Simulation summary

Crystal & Space group & Case & Method & Remark & Result & measured \\
\hline
BaSi4O9 & P321 & - & r2SCAN meta-GGA & - & orientationally averaged coefficient of linear thermal expansion α_L at room temperature from fully quasiharmonic r²SCAN calculations 4.7 ppm/°C; proportion of the positive part of the thermal expansion coefficient α at room temperature cancelled by phonons with Grüneisen parameter γ < 0, from the r2SCAN functional 1 % & - \\
Sb1 Sn3 Y2 & #141 & - & r²SCAN+rVV10, harmonic & - & min. cell-doubling phonon freq. (r2SCAN, imaginary as negative) 24 1/cm; maximum Γ-point phonon frequency ω_max (r²SCAN, no non-analytic term correction) 184 1/cm; min. optical phonon freq. at Γ (DFT-r2SCAN, neg. if imag.) 45 1/cm; ⟨ω_ph⟩ (r2SCAN) 116 1/cm; E_ZPE (r2SCAN) 21.6 meV/atom; upper bound over lower bound of the lowest forbidden phonon frequency range (DFT-r2SCAN, 1 if there is none) 1 & - \\
strontium dioxide & #62 & - & r²SCAN+rVV10 & - & D_calc 4.46 g cm⁻³; signed distance to the hull of all other phases (positive above) 28 meV/atom; cohesive energy (E_coh) 4.69 eV/atom & SrO2 (I4/mmm): density = 4.78 g/cm³ \\
Ge5 Pd3 Pr2 & #72 & (121)-oriented surface & r2SCAN meta-GGA & - & work function 3.25 eV & - \\
Ca2 Se4 Si1 & #62 & - & HSE06 hybrid DFT & - & net spin moment 0.00 Bohr magnetons per atom & - \\
Lu1 O6 Sb1 Sn1 & #14 & - & HSE06 hybrid DFT & - & theoretical E_g^dir 3.29 eV; D_calc 7.67 g cm⁻³; signed distance to the hull of all other phases (positive above) 44 meV/atom & - \\
Ba4 O26 Ti11 & #1 & - & r²SCANh & without LO-TO splitting & highest phonon wavenumber at q = 0 (without LO–TO splitting) 930 1/cm & - \\
Cs3 O8 S2 Tl1 & #31 & - & r²SCAN, of the electrons alone, at long wavelengths & - & n_max − n_min 0.014; index of refraction 1.629 & - \\